We ran MACE-MPA-0 (machine-learned potential) on MnAgCuSbS<sub>4</sub> (I-4) (remark: doubtful: the cell and its end members may not have kept one structure) and found that its E<sub>mix</sub> (ref. Cu<sub>2</sub>MnSbS<sub>4</sub> and Ag<sub>2</sub>MnSbS<sub>4</sub>, both I-42m) is 0.772 meV/atom.